Computed values

We ran PBE on HfTi3O8 (C2/m) and found that its shortest distance from Ti to its first shell of neighbours is 1.951 Å and its longest distance from Ti to its first shell of neighbours is 2.043 Å.